TaTe4Tl3 (space group I-43m) by PBE -> calculated least direct gap 1.70 eV
HgO2Pb (space group R-3m) by HSE06 -> calculated least direct gap 2.69 eV